At the ωB97M-V//r2SCAN+rVV10 level, the reaction Ga(CH3)3(g) → Ga(CH3)2* + CH3* (dissociative adsorption; Ga(CH3)2 goes to the N atom and CH3 to the Ga atom) at two bonded surface atoms (bare Ga and bare N) on clean GaN(10-10) (ε∥ = +3.0%) (1.40 nm² simulation cell) (remark: not checked against measurements) shows a ΔE_ads before reaction (negative if bound) of -1.65 eV and an energy change on going from the separated reactants to the product of -2.53 eV. According to r2SCAN+rVV10, the ligand transfer O* + NbF5 → O-NbF4* + F*, which hands F to a top Mo atom (originally bonded to 6 O) on clean (010)-oriented α-MoO3 slab (in-plane supercell area: 1.29 nm2) (remark: the slab may be too thin) has a new F–Mo bond length in the product of 1.87 Å and a new Nb–O bond length in the product of 2.07 Å. At the r2SCAN+rVV10 level, the reaction BH2* → BH* + H* (decomposition of an adsorbed fragment; the group's H moves to a surface Ge atom that is three or more bonds from its site, and its B atom bonds to a surface Ge atom that is two bonds from its site) at the two atoms of one dimer (Ge-BH2 and Ge-H) on Ge(001)-(2×1) with no spectator adsorbates around the reaction site (2.56 nm² simulation cell) (remark: a state with two lone dangling bonds may have a lower, spin-polarized form; the surface rearranged as it relaxed) shows a zero-point energy correction to the reaction energy of -0.03 eV. According to B2GP-PLYP-D3(BJ)//ωB97X-D3(BJ), the reaction SiF3(O2CH)(g) + e⁻ → SiF2(O2CH)(g) + F⁻(g) (remark: not checked against measurements) has a thermochemical threshold at 0 K of 3.46 eV. At the LAK on r2SCAN geometries level, a Zn atom (bonded to 4 O at 1.93 to 1.98 Å) in amorphous In-Zn-O with In:Zn = 1:3 (no defects, quench #4) (remark: such values missed their lab check; a learned potential made the glass) shows a ⁶⁷Zn NMR quadrupolar coupling parameter C_Q of 17.4 MHz. At the HISS level, the O-site N dopant in amorphous InGaZnO (In/Ga/Zn = 4/1/1) (mean value over the sites) (remark: a learned potential made the glass; not checked against measurements, and a related check on crystals missed; a single hole may be bound too weakly) shows a transition level ε(0/+) measured down from the CBM of 1.05 eV, a transition level ε(-/0) measured down from the CBM of 0.64 eV, a transition level ε(0/+) measured from the VBM of 2.06 eV and a transition level ε(-/0) measured from the VBM of 2.49 eV. At the PBEsol ΔSCF on r2SCAN+rVV10 geometries level, an N atom (bonded to 2 C and Ti, and to Ga of the surface) of intact adsorbed Ti(NMe2)4 on bare a-InGaZnO4 surface (at a coverage of 0.86/nm²) (remark: not checked against measurements; one small patch, and a learned potential made the glass; at best metastable, as a reacted form is lower) shows a N 1s binding energy shift relative to N bonded to 2 C and Ti in gas-phase TDMAT of 1.14 eV. According to optB88-vdW//rev-vdW-DF2, N/Ti-terminated TiN(100) with adsorbed OH (remark: the same calculation in rev-vdW-DF2 missed its lab check) has an energy of formation from H2O(g) and H2(g) of -1.06 eV. According to transition-state theory on r2SCAN+rVV10, Mo(C6H6)2 adsorbed on a full inhibitor layer of (dimethylamino)trimethylsilane (bound by SiMe3(NMe2) → SiC5H14N* + ½ H2; 2.0 per nm²) on Mo(110) (clean surface) (1.54 nm² periodic slab model) (remark: not checked against measurements; a structure isn't fully relaxed; with estimated vibrations) has an Arrhenius Ea for molecular desorption at 250 °C of 0.54 eV, a log10 of the pre-exponential factor for molecular desorption in s⁻¹ at 250 °C of 16.4, a log10 of the first-order rate constant for molecular desorption in s⁻¹ at 150 °C of 10.0, a log10 of the first-order rate constant for molecular desorption in s⁻¹ at 250 °C of 11.2 and a log10 of the first-order rate constant for molecular desorption in s⁻¹ at 350 °C of 12.0. At the ωB97M-V//ωB97X-D3(BJ) level, H⁺ fragment ion production via e⁻ + BHFCl → BFCl + H⁺ + 2e⁻ in the gas phase (remark: not checked against measurements) shows a thermochemical threshold at 0 K of 18.03 eV. According to ωB97M-V/SMD//B3LYP-D4 with 12 explicit outer waters and a learned potential's vibrations, the aqueous conversion of [CoF5(H2O)]²⁻ (octahedral, singlet) to [CoF5(H2O)]²⁻ (octahedral, quintet) (remark: not checked against measurements; unsure by about 10 kJ/mol; a species may have a lower form) has a Gibbs energy change under standard-state conditions at 25 °C of 4.0 kJ mol⁻¹. At the PBEsol on r2SCAN+rVV10 geometries level, a freestanding (111)-oriented monoclinic ZrO2 (P21/c) thin film with a thickness of 5 cation layers (with 4 NH in place of 4 O per face in a 49 Å² surface unit cell) (remark: not checked against measurements; sensitive to the arrangement of H) shows a size of the vacuum-level shift from one face to the other of 0.00 eV. According to RPBE//rev-vdW-DF2, dissociation of adsorbed H2 into 2 H adatoms on the Si-terminated CoSi2(111) surface (remark: the saddle is mainly another motion than the bond's breaking) has an ETS − EIS, with the adsorbed reactant as initial state of 0.66 eV and an ETS − E(gas-phase reactant) of 0.67 eV. According to HSE06, H interstitial in amorphous Ga-Zn-O (Ga:Zn = 5:1) (174-atom supercell, sample 6) (remark: a learned potential made the glass; the activation energy is too high, to judge by measurements) has a percolation threshold energy for long-range hopping above the most stable site, charge state +1 of 1.94 eV. At the r²SCAN level, Au_{Ga} in zincblende gallium phosphide in F-43m, no. 216 (spin magnetic moments of 1 and 0 μB in charge states -1 and -2, respectively) (remark: such values missed their lab check) shows an E(q = -1, Req of q = -2) − E(q = -1, Req of q = -1) of 0.12 eV, a Huang–Rhys factor S for relaxation in charge state -1 from the geometry of charge state -2 of 7.0, an effective mode energy in charge state -1, one-dimensional -1/-2 configuration coordinate of 15 meV, an E(q = -2, Req of q = -1) − E(q = -2, Req of q = -2) of 0.13 eV, a Huang–Rhys factor S for relaxation in charge state -2 from the geometry of charge state -1 of 7.1 and an effective mode energy in charge state -2, one-dimensional -1/-2 configuration coordinate of 16 meV. At the PBE0-D3(BJ) level, gaseous LaBr3 shows a d(La-Br), centre to ligand of 2.726 Å, an intrinsic atomic orbital (IAO) charge of the central La atom of 1.11 e and a Q_Bader of the central La of 2.03 e.